First-principles data

Compound  Space group  Theory  Shortest Cu–Cu bond length [Å]  Shortest Cu–Ga bond length [Å]
CuGa  P6/mmm  r2SCAN meta-GGA  2.50  2.50